Calculated properties

At the WC level, the (100) surface plane of VTaO5 (P4/n, tetragonal) (film thickness 13.6 Å) shows a calculated direct band gap of 1.861 eV. At the vdW-DF level, TiBaO3 (P2_1/m, monoclinic) shows a calculated direct band gap of 3.872 eV. Experiment gives TiBaO3 (tetragonal, P4mm) a smallest direct gap of 3.13 eV (single crystal, 298 K, from k^2 extrapolation, optical absorption edge). At the HSE06 level, In3AlN4 (R-3m) shows a calculated direct band gap of 1.959 eV. At the HSE06 level, the (010) surface plane of Sn2Te5 (C2/m, monoclinic) (film thickness 10.7 Å) shows a calculated direct band gap of 0.878 eV. According to HSE06, the (100) surface plane of TiCsSeS2 (P-1, triclinic) (film thickness 16.1 Å) has a calculated direct band gap of 1.894 eV. At the LDA level, a two-dimensional crystal of GaIn5TeSe5 (Cm, monoclinic) (number of layers: 2) shows a calculated direct band gap of 0.885 eV. At the HSE06 level, the (10-10) surface plane of PbCa2Br6 (P-31m, trigonal) (film thickness 18.9 Å) shows a calculated direct band gap of 4.561 eV. According to HSE06, a two-dimensional crystal of TlGeF2Br (P2_1/m, monoclinic) (number of layers: 3) (remark: doubtful: the cell may not be fully relaxed) has a calculated direct band gap of 3.387 eV.